Na5PuO6 [C2/m] by rVV10+U -> highest spin moment of any atom 1.413 μB
Li2TlAsS4 [I-42m] by PBEsol -> conduction-band effective mass 1.46 m0
Ra₂ZrSnO₆ [Fm-3m], Ra_Zr⁰, 40-atom host supercell, chemical potentials taken from the elemental phases by rev-vdW-DF2 (remark: doubtful: it includes the strain energy of another functional's geometry) -> formation enthalpy 11.11 eV
SrPdRhGe₂ [P4/nmm], Ge_Pd⁰, 30-atom host supercell, chemical potentials taken from the elemental phases by PBEsol (remark: doubtful) -> formation enthalpy 0.67 eV